polar orthorhombic (Pca21) Hf0.5Zr0.5O2 with Y on 6.25% of the cation sites and compensating vacancies on 1.56% of the O sites, clamped to the polar phase's (001) plane at +2% biaxial strain, in its own lowest orientation, one quasi-random Hf15Zr15Y2O63 cell by HSE06 on r²SCAN+rVV10 geometries (remark: not checked against measurements) → energy relative to the polar Pca21 film -13.5 meV per formula unit
sinoite (Si2N2O), complex of hydrogen at an interstitial site and a nitrogen antisite on the oxygen site, charge -1, spin 1/2, about Cs symmetry, nucleus: N with 3 Si at 1.70 to 1.77 Å, 1.77 Å from the atom with the most spin, mean of 2 alike by r²SCAN on HSE06 geometries (remark: this charge is never the stable one) → quadrupole coupling eQVzz/h of ¹⁴N -2.19 MHz, net spin on the atom (in its Voronoi cell) 0.049 electrons
fourth intermediate in the aqueous cleavage of the Si-N bond of Si(NH2)F2-NHSiH3 (a cluster model of silicon nitride) by water (helped by H3PO4), 3 further explicit waters, etchant at 1 mol/L, associative path; at this point: adduct by ωB97M-V/SMD//B3LYP-D4 → Si-N Wiberg bond order (bond to the leaving group) 0.45, intrinsic atomic orbital charge on the central Si 1.87 e, intrinsic atomic orbital charge on the leaving N -0.93 e
OH-terminated α-cristobalite SiO2(101), 4.9 single SiOH/nm², reaction O-Hf(NEtMe)3* + O3 → O-Hf(NEtMe)2(NMeCHMe-OOOH)* (oxidant's insertion; following O-H* + Hf(NEtMe)4 → O-Hf(NEtMe)3* + HNEtMe; the grafted Hf is bonded to one O and one OH of the surface), 1.63 nm² slab cell by r²SCAN+rVV10 → length of the new C-O bond in the product 1.52 Å, length of the new H-O bond in the product 0.98 Å
freestanding (001)-oriented monoclinic HfO2 (P21/c) thin film with a thickness of 4 cation layers, 26 Å² surface cell, 2 × (one O swapped for 2 F) on each of the top and bottom faces by r²SCAN+rVV10 (remark: not checked against measurements) → spacing between cation layers 1 and 2 (counted from the surface, mean of both faces) 2.633 Å, spacing between cation layers 2 and 3 (counted from the surface, mean of both faces) 2.596 Å
Mg atom inserted into amorphous Si3N4, +2 charge state, Fermi level at the middle of the gap, averaged over supercells using the most stable site in each by r²SCAN+rVV10 on r²SCAN geometries (remark: not checked against measurements; a learned potential made the glass; the guest binds to a flaw of the glass in some cells) → solution energy (against bulk Mg) -0.47 eV, solution energy (against a free Mg atom) -2.29 eV
acac-covered Ru(10-15), 1.35 nm² cell, acac: acetylacetonate by rev-vdW-DF2 → work function (3.0 per nm²) 3.30 eV, mean Bader charge per adsorbate (3.0 per nm²) -0.75 e, work function (4.4 per nm²) 3.58 eV, mean Bader charge per adsorbate (4.4 per nm²) -0.61 e
RuAl(100), Al-terminated: cyclo[CCCCHCH]* → CCHCHCC* by r²SCAN+rVV10//rev-vdW-DF2 (remark: not checked against measurements) → reaction energy (each species adsorbed separately) 0.55 eV
V_O in Pt(111)/a-ZrO2/Pt(111), in amorphous ZrO2, 5.9 Å from the outermost electrode layer at interface 1, site with 3 Zr nearest neighbours, areal density 9.9×10¹³ cm⁻² by LAK (remark: one site in one model; the defect moves or rebonds away from this site; includes another atom's leaving its site; only metastable here; includes a wider rearrangement of the stack; a lone defect's would differ; run without spin; not checked against measurements) → formation energy at the electrode's Fermi level (against O2 molecules) 2.95 eV, scavenging energy to move this site's O into the electrode (negative if favourable) (between the electrode's inner atoms) 3.85 eV, energy to move this site's O to the nearer interface (negative if favourable) 1.62 eV
cyclo-C(CHCH)CHCHCHCH_ads at the Al/Co-terminated CoAl(110) surface by rev-vdW-DF2 → shortest bond from adsorbate C to surface Co 1.96 Å, shortest bond from adsorbate C to surface Al 2.25 Å, longest C-C bond length within the adsorbate 1.48 Å
β-Si3N4 [P63/m], S on N's site, on the N site with 3 Si neighbours at a mean 1.73 Å, net spin 1 μB at charge 0 and 0 μB at charge -1 by DD-r²SCAN (remark: one charge is never the lowest (negative U)) → mass-weighted displacement ΔQ between the charge states (0/-1) 2.19 amu^½ Å, largest displacement of an atom between the charge states (0/-1) 0.38 Å
bare AlN(10-10), Si atom (in Cl3Si; bonded to 3 Cl, and to N of the surface) of reacted SiCl4 (split into Cl3Si (on Al and N) and Cl (on Al)), coverage 1.08 per nm² by r²SCAN+rVV10 (remark: other products may be lower) → shortest bond length Si-Cl 2.03 Å, longest bond length Si-Cl 2.20 Å, bond length Si-N (to the surface) 1.71 Å, height above the adsorbate-free surface's top heavy atom 1.9 Å
CH3N(C)CH3 adsorbed on W(110) by RPBE//rev-vdW-DF2 (remark: the same calculation in rev-vdW-DF2 missed its lab check) → formation energy (against CH4(g), NH3(g) and H2(g)) 3.13 eV
amorphous mixed oxide of indium, gallium and zinc in the atomic proportions 1:4:1, Ga atom (bonded to 4 O; 3.72 Å from the defect) at an O vacancy holding one H (charge +1; as H on metal; the missing O was bonded to 3 Ga; nearest metals Ga at 1.8 Å, Ga at 2.0 Å, Ga at 2.2 Å, Ga at 3.1 Å and Zn at 3.1 Å) by r²SCAN (remark: not checked against measurements; a learned potential made the glass; without the cell's charged background, about 0.2 eV higher per unit of positive charge; with the core hole its sign may differ) → initial-state Ga 1s binding-energy shift (relative to its element's mean in the defect-free film) -0.04 eV, initial-state Ga 1s binding-energy shift (relative to the same atom without the defect) 0.02 eV
cleavage of the SiHI–Cl bond in gas-phase SiHClI by PBE0-D3(BJ)//ωB97X-D3(BJ) (remark: not checked against measurements) → bond dissociation energy at 0 K 3.48 eV
V_O with added H near the a-SiO2/a-InGaZnO4 interface, z = 3.3 Å into amorphous InGaZnO4, with z = 0 at interface 1 by r²SCAN (remark: one site in one model; includes a wider rearrangement of the stack; a lower structure may be missing; the passivant doesn't stay bonded at the defect; its depth differs with its charge; not checked against measurements) → binding energy (positive if bound) relative to a free H atom (Fermi level at the VBM of amorphous InGaZnO4) 4.21 eV, binding energy (positive if bound) relative to a free H atom (Fermi level at mid-gap of amorphous InGaZnO4) 3.45 eV, binding energy (positive if bound) relative to a free H atom (Fermi level at the CBM of amorphous InGaZnO4) 2.70 eV